DFT results

crystal & space group & case & theory & remark & result \\
\hline
monoclinic Hg₄Zn₂Se₃Te₃ & Pm & Sb at the Te position (next to 4 Hg), on 1 of 6 sublattice sites & r2SCAN & doubtful: the moment doesn't fit the electron count, so bands are partly filled on this k-mesh & total magnetic moment per cell 0.630 Bohr magnetons; max. atomic spin moment ms 0.144 Bohr magnetons \\
orthorhombic Pd₂Cu₃Ga₈ & Cmmm & - & r2SCAN & - & calculated VBM–CBM gap 0.0 eV \\
triclinic Al₆B₂N₂As₅P & P1 & - & PET-OMat-S (machine-learned potential) & - & shear sound speed (polycrystalline) 3.725 km s⁻¹; Debye temperature ΘD from the average sound velocity 476.4 K \\
trigonal Pt₅NiAl₉ & P3m1 & neutral missing Al atom (site 4 of 9), 45-atom supercell, elemental reference states & vdW-DF-C09 & doubtful: it includes the strain energy of another functional's geometry & energy of formation 2.5 eV \\